Calculated properties

An O atom (bonded to 3 Ga; 3.80 Å from the defect) at interstitial H (charge +1; as a hydroxyl; nearest metals Ga at 2.4 Å, In at 2.6 Å, Zn at 2.7 Å, Zn at 2.7 Å and Ga at 2.9 Å) in amorphous InGaZnO4 (cooled at 3 K/ps) was studied in LAK on r2SCAN geometries (remark: such values missed their lab check; a learned potential made the glass), where its ¹⁷O C_Q equals 4.30 MHz.